Crystal, Case, Theory, Remark, Charge state stable for all Fermi levels in the Si band gap [e]
Si dangling bond backed by two O and one Si near the SiO₂/Si(001) interface (model 2), "depth in a-SiO₂ = 0.9 Å, relative to interface 1", DFT (r2SCAN), one site in one model; shallow levels aren't counted; the defect moves or rebonds away from this site, 1
near-interfacial nitrogen vacancy in the Si₃N₄/Si(001) system, "a-Si₃N₄ side, 1.6 Å from interface 2, site with 3 Si nearest neighbors", TASK, one site in one model; shallow levels aren't counted, 1
Si dangling bond (backed by two N and one O) with added Cl near the interface of Si4O5N2 on Si(001), "depth in a-Si₄O₅N₂ = 4.1 Å, relative to interface 1", DFT (r2SCAN), one site in one model; shallow levels aren't counted; a lower structure may be missing, 0.00
O vacancy near the interface of HfO₂/SiO₂ on the Si(001) substrate, "in a-SiO₂, 2.2 Å from the Si(001)/SiO₂ interface (top Si face, interface 1), site bonded to 2 Si", HISS, one site in one model; shallow levels aren't counted, 0.00